Co_2 cluster on α-cristobalite SiO2(101) (4.9 NH2/nm²) by r2SCAN+rVV10 (remark: the surface is metastable, as it has a lower form; this method missed its lab check; reactions weren't searched for, so a lower one may exist) => energy of the surface-bond-breaking configuration relative to the lowest-energy intact configuration -1.40 eV
Pt_3 supported on the 0.5 ML (2×1) phase of O chemisorbed in the threefold hollows of W(110) by r2SCAN+rVV10 (remark: this method missed its lab check; reactions weren't searched for, so a lower one may exist) => energy of the surface-bond-breaking configuration relative to the lowest-energy intact configuration -1.07 eV
Ru_4 cluster on TiN(111) with NH at 100% of the next-layer N sites by r2SCAN+rVV10 (remark: an idealized termination; this method missed its lab check; reactions weren't searched for, so a lower one may exist) => energy of the surface-bond-breaking configuration relative to the lowest-energy intact configuration -4.01 eV
a 2-atom Re cluster on bare wurtzite ZnO(10-10) by r2SCAN+rVV10 (remark: this method missed its lab check; reactions weren't searched for, so a lower one may exist) => energy of the surface-bond-breaking configuration relative to the lowest-energy intact configuration -2.63 eV
Rh cluster of 2 atoms on the Si(111) surface, each top Si site bearing a single CH3 by r2SCAN+rVV10 (remark: this method missed its lab check; reactions weren't searched for, so a lower one may exist) => energy of the surface-bond-breaking configuration relative to the lowest-energy intact configuration 1.69 eV
Mn_3 cluster on the bare TiSi2(001) surface of the C54 phase by r2SCAN+rVV10 (remark: the thin slab distorts; the surface is metastable, as it has a lower form; this method missed its lab check; reactions weren't searched for, so a lower one may exist) => energy of the surface-bond-breaking configuration relative to the lowest-energy intact configuration -1.26 eV
Mg_4/θ-TaN(0001) with 1 ML NH occupying the next N sites by GGA-PBEsol (remark: an idealized termination; the same calculation in r2SCAN+rVV10 missed its lab check; reactions weren't searched for, so a lower one may exist) => energy of the surface-bond-breaking configuration relative to the lowest-energy intact configuration -1.48 eV